{"formula": "CaPtInGa", "sg": "Cmc21", "xc": "DFT (r2SCAN)", "plasma frequency ωp [eV]": 5.02, "Fermi velocity vF (rms) [×10⁵ m/s]": 7.03, "product of electrical resistivity ρ and carrier mean free path λ [×10⁻¹⁶ Ω m²]": 14.5, "minimum unscreened plasma frequency [eV]": 4.10, "largest principal plasma frequency [eV]": 5.58, "ρ × λ (best axis) [×10⁻¹⁶ Ω m²]": 12.4}